- ordered CsCl0.5Br0.5 (space group R-3m), I(Br), 1 in 7: PBE+D4 calculated widest gap near the Fermi level 4.174 eV, calculated gap between filled and empty levels 4.174 eV
- SnGe4STe4 (space group Cm): PBE0 calculated widest gap near the Fermi level 1.611 eV, calculated gap between filled and empty levels 1.611 eV
- KInP2S7 (space group C2), V(S) (q = 0) (site 2 of 4), 33-atom cell: HSE06@PBE calculated widest gap near the Fermi level 2.785 eV, calculated gap between filled and empty levels 2.785 eV
- MgCdS2 (space group R3m), As substituting for S (next to 1 Cd and 3 Mg), 1 in 14: HSE06@PBE calculated widest gap near the Fermi level 1.433 eV, calculated gap between filled and empty levels 0.911 eV, net spin moment of the cell 1 μB, largest spin moment on one atom 0.212 μB